DFT results

CeCoAl4 (Pmma) / r²SCAN / mean formation energy of a set of vacancies: 1.26 eV
Sr2VO4Cl (Pbcm) / G₀W₀@r²SCAN, before the exciton / calculated E_g (G0W0, no excitonic correction): 6.55 eV
Y3Ag3Ga8 (Immm) / r²SCAN / density: 7.25 g/cc / decomposition energy ΔE_d (compound minus competing phases): 1 meV per atom / cohesive energy (E_coh): 3.63 eV per atom / N(E_F): 0.21 per eV per atom
TlNi3O6(001) slab (C2/m) / r²SCAN / r²SCAN adsorption energy of O: 3.367 eV